Computed values

Calculations on the point defect N_Si in beta-silicon nitride (net spin 1 μB at charge -2 and 0 μB at charge -3) with DD-r2SCAN (remark: such values missed their lab check) yield an emission width at 0 K (electron capture at charge -2) of 0.51 eV and an emission width at 0 K (hole capture at charge -3) of 0.68 eV.